We ran r2SCAN+rVV10 on the etch step (*O)3SiF + HF(g) + MeOH(g) → (*O)2SiF2 + *OH + CH3OH(g) (HF breaking the Si-O back bond, with MeOH as the proton's relay) on (101) surface of α-cristobalite SiO2 with a single-silanol density of 4.9 nm⁻² (1.63 nm² cell) and found that its computed electronic gap of the starting thin slab model, counting surface states is 6.68 eV and its computed thin-slab E_gap incl. surface states after reaction and desorption of any volatile product is 6.46 eV.

When the etch step (*Si)2(*SiH)SiH + HCl(g) → (*Si)2SiHCl + *SiH2 (HCl breaking the Si-Si dimer bond; doped with P; P in place of a subsurface Si, two bonds from the site) on hydrogen-passivated Si(100)-2×1 surface with one hydrogen atom on each dimer atom (1.18 nm² cell) is calculated with HSE06-D3(BJ)//r2SCAN+rVV10 (remark: a state is metallic, and so sensitive to the k-mesh; for very heavy doping, and the dopant's effect is uncertain by about 0.1 eV; its electronic state is in doubt; its k-points omit Γ, so the gap may be too wide), the computed gap between the highest occupied and lowest unoccupied levels of the thin slab with adsorbed products, including surface states is 0.04 eV.